DFT results

ReMnIr6 in P-6m2 by r2SCAN meta-GGA => largest atomic moment 3.57 μB, magnetisation 0.00 T, size of the spin polarisation at Fermi level 0.00 %, lead of parallel spins over the best other order -68 meV per magnetic atom
Sr7W16SbO48 in P1 by r2SCAN+U (remark: the magnetic order is undecided) => largest atomic moment 0.84 μB, magnetisation 0.19 T, lead of parallel spins over the best other order 0.0 meV per magnetic atom
Ca2PtIrO6 in C2/m by r2SCAN meta-GGA => largest atomic moment 0.44 μB, magnetisation 0.00 T, lead of parallel spins over the best other order -13 meV per magnetic atom
Ba24RhSn7O40 in I-4 by r2SCANh (remark: the magnetic order is undecided) => largest atomic moment 0.45 μB, magnetisation 0.01 T
Ni8AlB15O32 in P1 by r2SCAN+U => largest atomic moment 1.72 μB, magnetisation 0.00 T, lead of parallel spins over the best other order -6 meV per magnetic atom
Mn2Si in I4/mmm by r2SCAN meta-GGA => largest atomic moment 2.70 μB, magnetisation 0.00 T, size of the spin polarisation at Fermi level 0.00 %, lead of parallel spins over the best other order -122 meV per magnetic atom
K3MnV2O8 in C2/m by r2SCAN+U => largest atomic moment 3.30 μB, magnetisation 0.00 T, lead of parallel spins over the best other order -5 meV per magnetic atom
MnNi3Ga in Cmmm by r2SCAN meta-GGA => largest atomic moment 3.57 μB, magnetisation 0.00 T, size of the spin polarisation at Fermi level 0.00 %, lead of parallel spins over the best other order -90 meV per magnetic atom